Within r2SCAN meta-GGA, Sc5NSe4 in I4/m is found to have a K$_{0}$ of 86 GPa.
BaFeCr2O8 in P-1 was studied in r²SCAN+U, where its K$_{0}$ equals 21 GPa.
Li$_{4}$Mn$_{3}$V(PO$_{4}$)$_{4}$ in Pm, No. 6 was studied in r²SCAN+U, where its K$_{0}$ equals 93 GPa.
Within r2SCAN meta-GGA, CaCuGa$_{2}$Al in I$\bar{4}$m2, No. 119 is found to have a K$_{0}$ of 73 GPa.
LaRh$_{3}$P$_{2}$ in C2/m, No. 12 was studied in r2SCAN meta-GGA, where its K$_{0}$ equals 171 GPa.
Within r²SCAN+U, Ga$_{2}$Cr$_{4}$O$_{9}$ in P$\bar{3}$c1, No. 165 is found to have a K$_{0}$ of 235 GPa.
Sc$_{3}$Ru$_{2}$Pt in P$\bar{3}$m1, No. 164 was studied in r2SCAN meta-GGA, where its K$_{0}$ equals 157 GPa.
ordered La$_{2}$Ga$_{0.5}$Al$_{0.5}$ in C2/m, No. 12 was studied in r2SCAN meta-GGA, where its K$_{0}$ equals 36 GPa.